Simulation summary

## cubic RuRhAl2 (space group Fm-3m, No. 225), neutral missing Rh atom, 32-atom cell, from the pure elements
DFT (PBEsol) results
remark: doubtful
energy of formation: 3.01 eV

## double perovskite Sr2GdRuO6, neutral Gd-on-Ru antisite defect, 40-atom cell, from the pure elements
r2SCAN meta-GGA results
remark: not the ground state; doubtful: it includes the strain energy of another functional's geometry
energy of formation: -1.98 eV